Compound, Case, Theory, Remark, Highest harmonic vibrational frequency of H [cm^-1], H Bader charge [e]
V_OH defect (one H inside an O vacancy) in a-In-Ga-Zn-O with In:Ga:Zn = 2:1:3, "In–H configuration (1.74 Å), 2.46 Å between H and the closest O, charge state q = -1", r²SCAN, a learned potential made the glass; this method's wavenumbers just missed their lab check, 1746, -0.42
hydrogen interstitial (H_i) in amorphous InGaZnO4, "-1 charge state, H–Zn and H–In bond lengths 1.75 and 1.85 Å, shortest H···O distance 2.37 Å", r²SCAN, a learned potential made the glass; this method's wavenumbers just missed their lab check, 1514, -0.45
interstitial H in non-crystalline In-Ga oxide of metal ratio In:Ga = 1:2, "defect charge -1, H bridging two In at 1.85 and 1.97 Å, H to nearest O 2.45 Å", r²SCAN, a learned potential made the glass; this method's wavenumbers just missed their lab check, 1400, -0.44
O vacancy filled by one H in amorphous Ga2O3, "Ga–H configuration (1.57 Å), 2.44 Å between H and the closest O, charge state q = +1", r²SCAN, a learned potential made the glass; this method's wavenumbers just missed their lab check, 1898, -0.46
O vacancy holding one H in amorphous Ga-Zn oxide (Ga:Zn = 2:1), "charge -1, with H bonded to Zn at 1.75 Å, Ga at 1.82 Å, Zn at 2.19 Å, and 2.32 Å from the nearest O", r²SCAN, a learned potential made the glass; this method's wavenumbers just missed their lab check, 1300, -0.49
an O vacancy holding one H in amorphous Ga-Zn oxide (Ga:Zn = 1:1), "charge -1, with H bonded to Ga at 1.67 Å, Zn at 1.70 Å, and 2.62 Å from the nearest O", r²SCAN, a learned potential made the glass; this method's wavenumbers just missed their lab check, 1603, -0.46
H_i in a-In-Ga-Zn-O (In:Ga:Zn = 2:1:2), "Zn–H configuration (1.57 Å), 2.74 Å between H and the closest O, charge state q = -1", r²SCAN, a learned potential made the glass; this method's wavenumbers just missed their lab check, 1680, -0.38
O vacancy holding one H in amorphous In-Zn oxide (In:Zn = 5:1), "charge state q = +1, hydrogen forming 1.77 and 1.95 Å bonds to Zn and a bond of 1.97 Å to In, with its nearest O at 2.88 Å", r²SCAN, a learned potential made the glass; this method's wavenumbers just missed their lab check, 1236, -0.47
O vacancy holding one H in amorphous In-Zn oxide (In:Zn = 2:1), "defect charge -1, H bridging two In at 1.92 and 2.02 Å, H to nearest O 2.67 Å", r²SCAN, a learned potential made the glass; this method's wavenumbers just missed their lab check, 1244, -0.47
an O vacancy holding one H in amorphous In-Ga-Zn oxide (In:Ga:Zn = 1:1:4), "charge +1, with H bonded to Ga at 1.65 Å, Zn at 1.81 Å, and 2.81 Å from the nearest O", r²SCAN, a learned potential made the glass; this method's wavenumbers just missed their lab check, 1584, -0.45
O vacancy holding one H in amorphous In-Ga oxide (In:Ga = 1:5), "+1 charge state, H–Ga and H–In bond lengths 1.65 and 2.01 Å, shortest H···O distance 2.65 Å", r²SCAN, a learned potential made the glass; this method's wavenumbers just missed their lab check, 1533, -0.45
V_OH defect (one H inside an O vacancy) in a-In-Ga-Zn-O with In:Ga:Zn = 1:2:1, "-1 charge state, H–Zn and H–Ga bond lengths 1.54 and 1.74 Å, shortest H···O distance 2.28 Å", r²SCAN, a learned potential made the glass; this method's wavenumbers just missed their lab check, 1933, -0.39
interstitial H in amorphous In-Ga-Zn oxide (In:Ga:Zn = 10:1:1), "charge -1, with H bonded to In at 1.80 Å, In at 1.83 Å, and 2.60 Å from the nearest O", r²SCAN, a learned potential made the glass; this method's wavenumbers just missed their lab check, 1912, -0.44
H_i in a-In-Ga-Zn-O (In:Ga:Zn = 3:2:1), "-1 charge state, H–Ga and H–In bond lengths 1.70 and 1.83 Å, shortest H···O distance 2.31 Å", r²SCAN, a learned potential made the glass; this method's wavenumbers just missed their lab check, 1763, -0.45
O vacancy holding one H in amorphous In-Zn oxide (In:Zn = 1:2), "defect charge -1, H lying 2.35 Å from the closest O and bound to Zn at 1.70 Å and to In at 1.97 and 2.37 Å", r²SCAN, a learned potential made the glass; this method's wavenumbers just missed their lab check, 1356, -0.46
V_OH defect (one H inside an O vacancy) in a-In-Ga-Zn-O with In:Ga:Zn = 1:4:1, "+1 charge state, H–Ga and H–In bond lengths 1.71 and 1.87 Å, shortest H···O distance 2.66 Å", r²SCAN, a learned potential made the glass; this method's wavenumbers just missed their lab check, 1669, -0.47
interstitial H in non-crystalline In-Zn oxide of metal ratio In:Zn = 1:1, "charge -1, with H bonded to Zn at 1.65 Å, In at 1.93 Å, Zn at 2.18 Å, and 2.57 Å from the nearest O", r²SCAN, a learned potential made the glass; this method's wavenumbers just missed their lab check, 1565, -0.44
interstitial H in amorphous In-Ga-Zn oxide (In:Ga:Zn = 2:1:1), "charge -1, with H bonded to In at 1.75 Å, and 2.58 Å from the nearest O", r²SCAN, a learned potential made the glass; this method's wavenumbers just missed their lab check, 1677, -0.40
O vacancy holding one H in amorphous Ga-Zn oxide (Ga:Zn = 1:5), "-1 charge state, H–Ga and H–Zn bond lengths 1.59 and 1.96 Å, shortest H···O distance 2.42 Å", r²SCAN, a learned potential made the glass; this method's wavenumbers just missed their lab check, 1769, -0.44
H_i in a-In-Ga-Zn-O (In:Ga:Zn = 5:1:6), "charge state q = -1, hydrogen forming 1.69 and 1.93 Å bonds to Zn and a bond of 2.27 Å to In, with its nearest O at 2.54 Å", r²SCAN, a learned potential made the glass; this method's wavenumbers just missed their lab check, 1433, -0.49
H_i in a-In-Ga-Sn-O (In:Ga:Sn = 4:1:1), "In–H configuration (1.75 Å), 2.47 Å between H and the closest O, charge state q = -1", r²SCAN, a learned potential made the glass; this method's wavenumbers just missed their lab check, 1694, -0.37
O vacancy holding one H in amorphous Ga-Zn oxide (Ga:Zn = 5:1), "defect charge +1, H bridging two Ga at 1.58 and 2.06 Å, H to nearest O 2.42 Å", r²SCAN, a learned potential made the glass; this method's wavenumbers just missed their lab check, 1826, -0.45
interstitial H in non-crystalline In-Zn oxide of metal ratio In:Zn = 1:5, "-1 charge state, H–Zn and H–In bond lengths 1.62 and 2.07 Å, shortest H···O distance 2.56 Å", r²SCAN, a learned potential made the glass; this method's wavenumbers just missed their lab check, 1509, -0.42
V_OH defect (one H inside an O vacancy) in a-In-Ga-Zn-O with In:Ga:Zn = 4:1:1, "charge state -1, H–In bond lengths 1.85, 1.99 and 2.35 Å, nearest H–O distance 2.44 Å", r²SCAN, a learned potential made the glass; this method's wavenumbers just missed their lab check, 1483, -0.47